First-principles data

When Zn4NaSb3 (No. 194) is calculated with r2SCAN+rVV10, the formation enthalpy is -0.16 eV atom⁻¹.
We ran r2SCAN+rVV10 on FeN3O3Cl (No. 186) and found that its formation enthalpy is -0.31 eV atom⁻¹.
We ran r2SCAN+rVV10 on PbC6Cl2 (No. 166) and found that its formation enthalpy is -0.44 eV atom⁻¹.
We ran r2SCAN+rVV10 on PdZnRb2F6 (No. 87) and found that its formation enthalpy is -2.47 eV atom⁻¹.
We ran GGA-PBE on MgEr2Te4 (No. 227) and found that its formation enthalpy is -1.23 eV atom⁻¹.
When RbNaB2O4 (P21/m) is calculated with r2SCAN+rVV10, the formation enthalpy is -2.42 eV atom⁻¹.
When Au2Ni3Ti (No. 160) is calculated with r²SCAN, the formation enthalpy is -0.18 eV atom⁻¹.
When LaHgAsO (P4/nmm) is calculated with GGA-PBE, the formation enthalpy is -1.64 eV atom⁻¹.